DFT results

molybdenum interstitial in amorphous SiO2, charge +1, mean over cells | DFT-r2SCAN (remark: this method missed its lab check; a learned potential made the glass) | barrier to migrate 10 Å from its lowest site 1.16 eV
Ni (single atom) / pristine free-standing graphene | r2SCAN+rVV10 (remark: this method missed its lab check) | binding energy (at its deepest site, against the free atom, positive if bound) 1.19 eV | energy relative to the free atom (at the transition state for passing through) 7.17 eV | energy relative to bulk Ni (at its deepest site) 3.66 eV | energy relative to bulk Ni (at the transition state for passing through) 12.02 eV
4H-SiC (P63mc) with Sb on 6.25% of the C sites (3.0×10²¹ cm⁻³), periodic array of neutral dopants, site beside 4 Si (hexagonal), at the undoped r2SCAN lattice, site symmetry 3m, no spin-orbit coupling | LAK on r2SCAN geometries (remark: not checked against measurements; another form is close in energy, and other methods may prefer it; the valence band edge is ill-defined) | computed mean energy of the second-lowest majority-spin Sb p level in the gap (above the valence band edge) 1.15 eV | computed bottom of the second-lowest majority-spin Sb p level in the gap (above the valence band edge) 0.640 eV | computed top of the second-lowest majority-spin Sb p level in the gap (above the valence band edge) 1.87 eV | filling of the second-lowest majority-spin Sb p level in the gap 100 % | share on Sb of the second-lowest majority-spin Sb p level in the gap 43 %
reactant-side complex in the vapor-phase MoOCl4 + Si(NH2)(OSiH3)3 reaction producing Mo(OSi(OSiH3)3)(NH2)Cl4, singlet; second reactant: a molecular model of an amino group on oxide; surface modeled: silicon oxynitride | PW6B95-D3(BJ)//ωB97X-D3(BJ) (remark: not checked against measurements) | enthalpy at 298 K relative to the separated reactants -66.7 kJ/mol
zinc-blende ZnSe (F-43m, no. 216) | r2SCAN + Boltzmann transport (3- and 4-phonon and isotope scattering) (remark: only informally compared with measurements) | lattice thermal conductivity at 200 K 29.3 W/(m K) | lattice thermal conductivity at 300 K 18.2 W/(m K) | lattice thermal conductivity at 400 K 12.9 W/(m K) | lattice thermal conductivity at 600 K 7.86 W/(m K) [expt.: thermal conductivity 18 W/(m K) (300 K, CVD material)]
gas-phase dissociative electron capture by [GaF3(py)] producing F⁻ and neutral [GaF2(py)], py: pyridine | r2SCAN-D4//ωB97X-D3(BJ) (remark: not checked against measurements) | thermochemical threshold energy at 0 K 2.28 eV
polar o-phase (Pca21) ZrO2 (111) layer between two grounded Pt (111) contacts, 6 cation planes thick, fcc Pt strained to fit the film, abrupt single-domain model, polarization counted from cubic fluorite | RPBE on r2SCAN+rVV10 geometries (remark: the same calculation in r2SCAN+rVV10 missed its lab check; includes any change in the interface's bonding) | change in the electron barrier on polarization switching (pointing away from the electrode minus toward it) 0.07 eV
N-precovered Mo(110) (8.0 N per nm²) with adsorbed HCl, 1.12 nm² cell | r2SCAN+rVV10//rev-vdW-DF2 (remark: the same calculation in rev-vdW-DF2 missed its lab check on clean surfaces; an adsorbed state may be short-lived; it binds differently on the clean surface) | change in adsorption energy from the clean surface (positive if weaker) 0.06 eV